Calculated properties

Q: What does r²SCAN, at 0 K, by one route give for Al₃BC₃ in P6₃cm?
A: The spontaneous polarization is 3.9 μC/cm2.

Task: estimate the r²SCAN result for Sn₂BiNaTe₄ in C2/m.
Answer: magnetization M 0.00 μB/atom

Task: estimate the rev-vdW-DF2 result for BiTeI in P3m1.
Answer: average volume per atom 38.3 Å³/atom

Q: What does PBE give for Zn₄Ir₄La₃ in I4̄3m?
A: The mass density is 10.29 g/cm3, the E_hull (compound itself excluded from the hull) is 113 meV atom⁻¹, the atomization energy per atom is 4.67 eV/atom and the electronic DOS g(EF) is 0.99 per eV per atom.

Task: estimate the r²SCAN+rVV10, averaged at 300 K result for UHg₂O₄ in P2/m.
Answer: direction-averaged hole mass 1.06 m0

Task: estimate the r²SCAN+rVV10 result for K5Br7 in C2/m.
Answer: ΔHf -1.62 eV/atom

Q: What does r²SCAN give for AgOsO3 in Fd-3m?
A: The ΔHf is -0.80 eV/atom.

Task: estimate the PBEsol with the coupling to phonons result for Cu₂LiP₂ in I4/mmm.
Answer: γ 2.70 mJ/(mol K²)

Q: What does r²SCAN give for ZrCuGe in P63/mmc?
A: The mass density is 7.71 g/cm3, the E_hull (compound itself excluded from the hull) is 48 meV atom⁻¹, the atomization energy per atom is 5.08 eV/atom and the electronic DOS g(EF) is 0.36 per eV per atom.

Task: estimate the r²SCAN+rVV10 result for Ti₂ZrO₆ in P3̄1m.
Answer: ΔHf -3.48 eV/atom

Q: What does r²SCAN give for AgNa₂KBr₄ in P4/mmm?
A: The high-frequency dielectric constant is 3.26.

Task: estimate the vdW-DF3-opt2 result for Ba3Sn2Te2 in R-3m.
Answer: magnetization M 0.00 μB/atom

Q: What does r²SCAN give for CoTb₂BaO₅ in Immm?
A: The average volume per atom is 13.9 Å³/atom.

Q: What does HSE06 give for CdNa₂K₂P₂ in R3̄m?
A: The calculated band gap Eg is 1.31 eV.

Q: What does r²SCAN+D4 give for HgPtO2 in C2/m?
A: The ΔHf is -0.40 eV/atom.

Q: What does r²SCAN+rVV10 give for HfPbCl₆ in P3̄1c?
A: The lowest optical phonon frequency is 30 1/cm and the maximum phonon frequency ω_max at Γ (with NAC) is 340 1/cm.